SiH3(NSi2H6) adsorbed on a full inhibitor layer of butanethiol (bound by BuSH → C4H9S* + ½ H2; 5.6 per nm²) on clean (100)-oriented TiN surface (1.78 nm² cell) was studied in transition-state theory on optB88-vdW//r2SCAN+rVV10 (remark: not checked against measurements; the reference layer relaxed to a lower form; with estimated vibrations), where its log10 of the molecular desorption rate constant in s⁻¹ at 150 °C equals 11.9 and its log10 of the molecular desorption rate constant in s⁻¹ at 250 °C equals 12.7.
Within HSE06-D3(BJ)//r2SCAN+rVV10, the reaction HfCl4 → HfCl3* + Cl* at a full inhibitor layer of aniline (bound by aniline → aniline*; 3.3 per nm²), less one molecule per cell, on amorphous HfO2 with 6.7 F per nm² (1.19 nm² cell) (remark: not checked against measurements; in the adsorbed product the ligand only bridges to the surface; one patch of a glass that a learned potential made; the slab has a lower form) is found to have a reaction energy from the separated reactants to the adsorbed products of -2.18 eV.
Within rev-vdW-DF2//r2SCAN+rVV10, the reaction [C8H18O3P]* + MoCl5 → Cl* + [C8H18O3P]MoCl4* at a full inhibitor layer of octylphosphonic acid (bound by OctPO3H2 → PC8H18O3* + ½ H2; 5.4 per nm²), less one molecule per cell, on bare tungsten(110) (1.48 nm² cell) (remark: not checked against measurements; the reference layer relaxed to a lower form) is found to have a reaction energy from the separated reactants to the adsorbed products of -1.59 eV.
The reaction O-H* + HfCp(NMe2)3 → O-Hf(C5H5)(NMe2)2* + HNMe2 (HfCp(NMe2)3 = (cyclopentadienyl)tris(dimethylamido)hafnium) at a full inhibitor layer of (dimethylamino)dimethyl(octyl)silane (bound by SiMe2(nOct)(NMe2) + H* → SiC10H23* + C2H7N; 2.8 per nm²), less one molecule per cell, on amorphous SiO₂ surface with an OH density of 4.1 nm⁻² (1.45 nm² cell) was studied in r2SCAN+rVV10 (remark: not checked against measurements; one patch of a glass that a learned potential made; the reference layer relaxed to a lower form; the slab has a lower form), where its reaction energy from the separated reactants to the adsorbed products equals -0.76 eV.
The reaction MoO2Cl2 → MoOCl2* + O* at a full inhibitor layer of butanal (bound by butanal → C4H7O* + ½ H2; 3.8 per nm²) on bare ruthenium(0001) (1.57 nm² cell) was studied in rev-vdW-DF2//r2SCAN+rVV10 (remark: not checked against measurements; a higher saddle may lie on the way; an unconfirmed saddle; the inhibitors move aside, over an unknown barrier), where its transition-state level, with the zero of energy at the separated reactants equals -0.89 eV, its barrier height measured from the adsorbed state equals 0.32 eV and its change in transition-state energy due to the inhibitor (inhibited − uninhibited, most favorable site on each) equals 1.63 eV.
Within optB88-vdW//r2SCAN+rVV10, (1-ethyl-1,4-cyclohexadiene)(ethylbenzene)ruthenium adsorbed on a full inhibitor layer of acetic acid (bound by AcOH → C2H3O2* + ½ H2; 6.7 per nm²) on bare Cu(111) (1.48 nm² cell) (remark: not checked against measurements) is found to have an adsorption energy for molecular (undissociated) adsorption, negative if favorable of -0.78 eV.